Computed values

C2 Ga1 S1 Ti4 (space group #187), neutral S-site vacancy, 32-atom cell, from the pure elements
functional: r²SCAN
energy of formation: 3.75 eV

wurtz-kesterite Ag2FeSiS4, Bi at the Si position, 1 in 4
functional: HSE
calculated maximum gap around the Fermi energy: 1.066 eV
calculated highest occupied to lowest unoccupied eigenvalue gap: 0.872 eV
net μ_spin per cell: 17 μB
maximum local spin moment: 3.674 μB

Zr2Nb2WC5 (space group Cm), neutral C vacancy (site 2 of 5), 30-atom cell, from the pure elements
functional: TM
remark: doubtful: it includes the strain energy of another functional's geometry
energy of formation: 0.35 eV

Sn3Ge3Si (space group Cm)
functional: PBEsol+D3(BJ)
calculated highest occupied to lowest unoccupied eigenvalue gap: 0.000 eV

zirconium niobium carbide (Zr4NbC4), (001) film, about 9 Å thick (on the ordered crystal's own axes), with Ge for the outermost C
functional: vdW-DF3-opt1
near-Fermi-level density of states (DOS, window half-width ≈ 0.2 eV): 0.663 states/eV per atom

Bi4 I2 O8 Sc1 Yb1 (space group #139)
functional: TM
remark: doubtful: it includes the strain energy of another functional's geometry
formation enthalpy: -1.89 eV per atom

Hf5Sb3 (space group Fmmm), neutral Hf vacancy (11-fold site), 32-atom cell
functional: r²SCAN
near-Fermi-level density of states (DOS, window half-width ≈ 0.4 eV): 0.507 states/eV per atom

hafnium zirconium titanium selenide (Hf2Zr2TiSe10) (space group #8), sheet, 2 layers
functional: r²SCAN+D3(BJ)
calculated direct band gap: 0.433 eV

intermetallic HfAuAg (space group #107), neutral Au-site vacancy, 27-atom cell
functional: r²SCAN
avg. 1NN radial relaxation around the defect (+ outward, − inward): -0.043 angstrom
largest host-atom relaxation distance: 0.089 angstrom

intermetallic BaPt2InSn (space group #11)
functional: WC
near-Fermi-level density of states (DOS, window half-width ≈ 0.2 eV): 0.586 states/eV per atom

intermetallic Ru3GaAl2 (space group #65), (010) surface plane, 12.6 Å film
functional: r²SCAN
surface energy γ: 2.52 J/m^2

Fe4GaAl3 (space group Pmmm)
functional: GGA-PBEsol
unit-cell parameter a: 2.854 angstrom
b: 4.020 angstrom
lattice parameter c: 8.045 angstrom

barium tantalum nitride (Ba2TaN3) (space group #15), (001) surface plane, 19.7 Å film
functional: HSE
surface energy γ: 0.69 J/m^2

Ga2 S1 Se1 Te1 (space group #8), O at the Se position, 1 in 6
functional: optB86b-vdW
calculated maximum gap around the Fermi energy: 0.659 eV
calculated highest occupied to lowest unoccupied eigenvalue gap: 0.659 eV

ε-Ti2N (space group P42/mnm), Hf substituting for Ti, 25% Hf
functional: TM
near-Fermi-level density of states (DOS, window half-width ≈ 0.4 eV): 0.489 states/eV per atom

wolframite NiWO4
functional: r²SCAN+rVV10
remark: not the ground state
magnetization M: 0.33 Bohr magnetons per atom